First-principles data

formula; space group; system; method; electron affinity [eV]
InGaZnO4; R3m; (11-20) surface, 8.3 Å film; PBE; 4.6
N2SiZn(11-20) surface; P3m1, No. 156; thickness t = 6.1 Å; HSE06@PBE; 3.6
SSiZr(1 0 0) surface; P4/nmm, No. 129; thickness t = 7.0 Å; r2SCAN; 4.7
ordered Cd0.2Hg0.8Te(11-20) surface; R3m, No. 160; thickness t = 9.2 Å; PBEsol; 4.2